Calculated properties

Crystal, Theory, Remark, Migration barrier of the pair of substitutional Co and a vacancy on Ru sites (along [1-210]) [eV], Migration barrier of the pair of substitutional Co and a vacancy on Ru sites (along [10-1-1]) [eV], Migration barrier of the Co interstitial or interstitialcy (along [1-210]) [eV]
Co diffusing along the (10-12)[1-210] STGB of hcp Ru, RPBE, the same calculation in r2SCAN missed its lab check, 2.44, 2.45, 0.71